First-principles data

With Meep, on r2SCAN, we obtain for Al₄BaIrSi₂ [P4/mmm] a photomask dense-line image contrast of 92.5 % and a mask's best-focus shift between two pitches of 11.1 nm.

Calculations on BNbNi [Pnma] with Meep, on r2SCAN yield a photomask dense-line image contrast of 93.1 % and a mask's best-focus shift between two pitches of 7.3 nm.

With Meep, on r2SCAN, we obtain for AlRe₂ [I4/mmm] a photomask dense-line image contrast of 92.1 % and a mask's best-focus shift between two pitches of 8.4 nm.